r2SCAN meta-GGA predicts that a neutral U vacancy in UPt2Ga (P63/mmc) (U-rich) has a formation energy of 3.78 eV.
r2SCAN meta-GGA gives a v<sub>N</sub><sup>0</sup> center in orthorhombic Zr<sub>3</sub>GeN (Cmcm) (N-rich limit) a formation energy of 4.48 eV.
r2SCAN meta-GGA predicts that a Va<sub>O</sub><sup>0</sup> center in tetragonal VTa<sub>9</sub>O<sub>25</sub> (I-4) (O-rich limit) has a formation energy of 5.05 eV.
r2SCAN meta-GGA gives a v<sub>N</sub><sup>0</sup> center in cubic Al<sub>3</sub>Zr<sub>3</sub>N (Fd-3m) (N-rich limit) a formation energy of 3.94 eV.
r2SCAN meta-GGA gives a neutral B vacancy in calcite-type InBO3 (R-3c) (B-rich) a formation energy of 10.34 eV.
r2SCAN meta-GGA predicts that a neutral O vacancy in orthorhombic CaZrO3 (Pnma) (O-rich) has a formation energy of 7.15 eV.
r2SCAN+U gives a v<sub>O</sub><sup>0</sup> center in Al<sub>2</sub>ZnO<sub>4</sub> spinel (O-rich limit) a formation energy of 6.43 eV.
r2SCAN meta-GGA gives a v<sub>Ca</sub><sup>0</sup> center in hexagonal InPdCa (P-62m) (Ca-rich limit) a formation energy of 2.63 eV.
r2SCAN+rVV10 predicts that a v<sub>Sn</sub><sup>0</sup> center in orthorhombic Sn<sub>3</sub>Ag<sub>2</sub>Sr<sub>2</sub> (Cmcm) (Sn-rich limit) has a formation energy of 1.46 eV.
r2SCAN meta-GGA gives a v<sub>Al</sub><sup>0</sup> center in monoclinic Al<sub>2</sub>GaTe<sub>3</sub> (C2/m) (Al-rich limit) a formation energy of 2.10 eV.
r2SCAN+rVV10 predicts that a v<sub>Ag</sub><sup>0</sup> center in orthorhombic MgAgF<sub>3</sub> (Pnma) (Ag-rich limit) has a formation energy of 1.51 eV.
r2SCAN meta-GGA predicts that a v<sub>N</sub><sup>0</sup> center in monoclinic Al<sub>3</sub>GaN<sub>4</sub> (Pm) (N-rich limit) has a formation energy of 5.21 eV.
r2SCAN meta-GGA predicts that a v<sub>Ca</sub><sup>0</sup> center in sodalite-type Al<sub>6</sub>Ca<sub>4</sub>O<sub>13</sub> (Ca-rich limit) has a formation energy of 10.40 eV.
r2SCAN+U predicts that a neutral Te vacancy in FeCrTeO6 (P-421m) (Te-rich) has a formation energy of 9.39 eV.
r2SCAN meta-GGA predicts that a v<sub>Ag</sub><sup>0</sup> center in monoclinic AgCsTe<sub>2</sub> (C2/m) (Ag-rich limit) has a formation energy of 0.45 eV.
r2SCAN+rVV10 gives a neutral Se vacancy in Ag2HgSnTe2Se2 (C2) (Se-rich) a formation energy of 1.36 eV.